DFT results

| compound | symmetry | system | functional | a-axis length [Å] | lattice constant c [Å] | average distance from the dopant site to its 6 nearest neighbors [Å] | relative change in volume per atom [%] |
|---|---|---|---|---|---|---|---|
| Hf<sub>6</sub>NO | R-3 | C<sub>N</sub> defect, 1 in 4 | r²SCAN | 5.565 | 15.52 | 2.238 | 0.574 |